[r2SCAN+rVV10] densified glassy SiO2, reaction Si-O + HCl → Si-Cl + H-O of one molecule with one Si-O bond, product of attack on a representative 1.62 Å Si–O bond, attacked Si initially coordinated by 4 O, leaving O by 2 Si at 137° to that bond (remark: the glass is a bond-switching model): distance from the attacked Si to the leaving O = 2.29 Å, distance from the attacked Si to the molecule's Cl = 2.06 Å, distance from the molecule's Cl to the transferred H = 3.48 Å, distance from the leaving O to the transferred H = 0.97 Å
[r2SCAN on r2SCAN+rVV10 geometries] surface-hydroxylated m-ZrO2(-111) (4.5 OH_br/nm²), reacted CF2 (split into CHFO (with OH from the slab, on Zr) and F (on Zr)), at a coverage of 0.75/nm² (remark: other products may be lower): shift of the vacuum level by the adsorbate (relative to the adsorbate-free surface) = -0.39 eV